DFT results

| compound | symmetry | system | theory | remark | result |
|---|---|---|---|---|---|
| SnSbSe3 | R-3, rhombohedral | - | r2SCAN0 | doubtful: the run may have ended in a false, metastable or unconverged electronic or spin state | median energy of the optical transitions 3.349 eV |
| Sr3TaNbO8 | R3m, rhombohedral | - | HSE06 | - | median energy of the optical transitions 10.64 eV |
| YScO4 | Cm | - | LC-ωPBE | - | median energy of the optical transitions 17.06 eV |
| ordered Sn0.5Si0.5 | P21, monoclinic | - | HSE06+BSE | - | median energy of the optical transitions 2.299 eV |
| Si4As3NO2 | P1, triclinic | - | TM | - | median energy of the optical transitions 4.762 eV |
| ordered Ag2Sn0.5Si0.5STe2 | Cm, monoclinic | - | HSE06 | - | median energy of the optical transitions 4.553 eV; energy of mixing from Ag2SnSTe2 and Ag2SiSTe2 in the Cmc21 structure -3.303 meV/atom |
| La2W3O12 | C2/c, monoclinic | - | B1WC | - | median energy of the optical transitions 9.575 eV |
| PbCaZnS3 | Cmcm, orthorhombic | - | r2SCAN | - | median energy of the optical transitions 5.176 eV |
| Sc2VAsO8 | I-4m2, tetragonal | - | HSE06 | - | median energy of the optical transitions 9.249 eV |
| Ag3Sc2AlO6 | C2/m, monoclinic | - | HSE06 | - | median energy of the optical transitions 6.869 eV |
| Ba3SiO5 | P-43m, cubic | - | r2SCAN | - | median energy of the optical transitions 10.08 eV |
| rhombohedral BiAlO3 | - | As_{Al}, substituted fraction x = 1/8 | PBEsol | - | median energy of the optical transitions 5.987 eV |
| YAgZrS4 | Imma, orthorhombic | - | MS0 | - | median energy of the optical transitions 4.879 eV |
| Bi2YInO6 | Pc, monoclinic | - | r2SCAN-L | - | median energy of the optical transitions 6.287 eV |
| Ca3SeC3 | P-6m2, hexagonal | - | r2SCAN | - | median energy of the optical transitions 5.649 eV |
| LuGaO3 | R-3c, rhombohedral | - | HSE06 | - | median energy of the optical transitions 10.66 eV |